Simulation summary

We ran r²SCAN with HSE06 band edges on a Si_O center in zinc indium gallium oxide (ZnInGaO4) (R3m) (at the 3a Wyckoff position, nearest neighbours 1 Zn + 3 In, d_avg = 2.13 Å, growth conditions most favourable for incorporation, Δμ(Si) = -3.15 eV, Δμ(O) = -3.07 eV, zero = pure element) (remark: a lower state may be missing; an unsure finite-size correction; not checked against measurements) and found that its ΔEf(q = +6) with the Fermi energy at the VBM is -7.81 eV, its ΔEf(q = +4) with the Fermi energy at the VBM is -5.77 eV and its formation energy with the Fermi level at midgap is 0.28 eV.